Computed values

Calculations on V_O with added H near the a-HfO2/a-SiO2 interface (5.5 Å into the amorphous HfO2 from interface 1) with r2SCAN meta-GGA (remark: one site in one model; not checked against measurements) yield an Eb(H) referenced to H interstitial 3.8 Å inside a-HfO2, bound > 0, EF = EC of a-HfO2 of -0.38 eV.